{"formula": "As2 Co2 O7", "sg": "Cm", "xc": "r2SCAN+U", "nearest neighbours (As–O) [Å]": 1.67, "nearest neighbours (Co–O) [Å]": 2.04}
{"formula": "K2ZnAt4O12·2H2O", "sg": "C2", "xc": "r2SCAN", "nearest neighbours (O–H) [Å]": 1.00, "nearest neighbours (At–O) [Å]": 1.93, "nearest neighbours (Zn–O) [Å]": 1.98, "nearest neighbours (K–O) [Å]": 2.69}
{"formula": "Ga6 Sr1", "sg": "P4/mmm", "xc": "r2SCAN", "nearest neighbours (Ga–Ga) [Å]": 2.45, "nearest neighbours (Sr–Ga) [Å]": 3.32}
{"formula": "Mg6Pd2Ga", "sg": "Immm", "xc": "r2SCAN", "nearest neighbours (Mg–Pd) [Å]": 2.58, "nearest neighbours (Pd–Ga) [Å]": 2.65, "nearest neighbours (Mg–Ga) [Å]": 2.89}
{"formula": "Sr2AgPtO6", "sg": "P21/c", "xc": "r2SCAN", "nearest neighbours (Pt–O) [Å]": 1.96, "nearest neighbours (Ag–O) [Å]": 2.18, "nearest neighbours (Sr–O) [Å]": 2.46}
{"formula": "C10H14O4Pd", "sg": "P21/c", "xc": "r2SCAN+rVV10", "nearest neighbours (H–C) [Å]": 1.08, "nearest neighbours (C–O) [Å]": 1.28, "nearest neighbours (Pd–O) [Å]": 1.99}
{"formula": "Na2USiO6", "sg": "I41/acd", "xc": "r2SCAN", "nearest neighbours (Si–O) [Å]": 1.63, "nearest neighbours (U–O) [Å]": 1.86, "nearest neighbours (Na–O) [Å]": 2.30}
{"formula": "Ni6 Ru1 V2", "sg": "C2/m", "xc": "r2SCAN", "nearest neighbours (V–Ni) [Å]": 2.45, "nearest neighbours (Ni–Ni) [Å]": 2.47, "nearest neighbours (V–Ru) [Å]": 2.51}
{"formula": "Cs2 O4 Tc1", "sg": "Pnma", "xc": "r2SCAN", "nearest neighbours (Tc–O) [Å]": 1.76, "nearest neighbours (Cs–O) [Å]": 3.03}
{"formula": "Al3 Ni12 Sb1", "sg": "P4/mmm", "xc": "r2SCAN", "nearest neighbours (Ni–Al) [Å]": 2.48, "nearest neighbours (Ni–Ni) [Å]": 2.48, "nearest neighbours (Ni–Sb) [Å]": 2.53}
{"formula": "Co1 Nb1 Ni1 Rh1", "sg": "Pmmm", "xc": "r2SCAN", "nearest neighbours (Nb–Co) [Å]": 2.62, "nearest neighbours (Ni–Rh) [Å]": 2.62}
{"formula": "KSrVO4", "sg": "P212121", "xc": "r2SCAN", "nearest neighbours (V–O) [Å]": 1.70, "nearest neighbours (Sr–O) [Å]": 2.51, "nearest neighbours (K–O) [Å]": 2.59}
{"formula": "Nb3V8Sn", "sg": "P3m1", "xc": "r2SCAN", "nearest neighbours (V–V) [Å]": 2.48, "nearest neighbours (Nb–V) [Å]": 2.92, "nearest neighbours (V–Sn) [Å]": 2.97}
{"formula": "Mo8 Nb2 V1", "sg": "P1", "xc": "r2SCAN", "nearest neighbours (V–Mo) [Å]": 2.65, "nearest neighbours (Mo–Mo) [Å]": 2.68, "nearest neighbours (Nb–Mo) [Å]": 2.71}
{"formula": "Ca1 Cu1 Ni1", "sg": "Cm", "xc": "r2SCAN", "nearest neighbours (Ni–Ni) [Å]": 2.39, "nearest neighbours (Ni–Cu) [Å]": 2.44, "nearest neighbours (Ca–Cu) [Å]": 2.68, "nearest neighbours (Ca–Ni) [Å]": 2.69}
{"formula": "Ba1 Be2 Ge2 O7", "sg": "Pmn21", "xc": "r2SCAN", "nearest neighbours (Be–O) [Å]": 1.60, "nearest neighbours (Ge–O) [Å]": 1.73, "nearest neighbours (Ba–O) [Å]": 2.77}
{"formula": "Rb", "sg": "Im-3m", "xc": "r2SCAN", "nearest neighbours (Rb–Rb) [Å]": 4.97}
{"formula": "Mn1 Pt9 Zn2", "sg": "P4/mmm", "xc": "r2SCAN", "nearest neighbours (Pt–Zn) [Å]": 2.74, "nearest neighbours (Pt–Pt) [Å]": 2.75, "nearest neighbours (Mn–Pt) [Å]": 2.76}
{"formula": "(VO)3(AsO4)2·2H2O", "sg": "P-1", "xc": "r2SCAN+U", "nearest neighbours (H–O) [Å]": 0.98, "nearest neighbours (V–O) [Å]": 1.63, "nearest neighbours (As–O) [Å]": 1.67}
{"formula": "Ag1 Cs2 I1", "sg": "Cmcm", "xc": "r2SCAN+rVV10", "nearest neighbours (Ag–Ag) [Å]": 2.88, "nearest neighbours (Cs–Ag) [Å]": 3.61, "nearest neighbours (Cs–I) [Å]": 3.74}
{"formula": "Pd2Pt5Ga", "sg": "Pbam", "xc": "r2SCAN", "nearest neighbours (Pd–Ga) [Å]": 2.65, "nearest neighbours (Pt–Ga) [Å]": 2.69, "nearest neighbours (Pt–Pt) [Å]": 2.72}
{"formula": "Cu1 F8 K2", "sg": "C2/m", "xc": "r2SCAN", "nearest neighbours (F–F) [Å]": 1.41, "nearest neighbours (Cu–F) [Å]": 1.77, "nearest neighbours (K–F) [Å]": 2.65}
{"formula": "La4GeSi3", "sg": "Cm", "xc": "r2SCAN", "nearest neighbours (Si–Si) [Å]": 2.48, "nearest neighbours (Ge–Si) [Å]": 2.54, "nearest neighbours (La–Si) [Å]": 3.14, "nearest neighbours (La–Ge) [Å]": 3.17}
{"formula": "Ce4 N2 S3", "sg": "C2/m", "xc": "r2SCAN", "nearest neighbours (Ce–N) [Å]": 2.24, "nearest neighbours (Ce–S) [Å]": 2.88}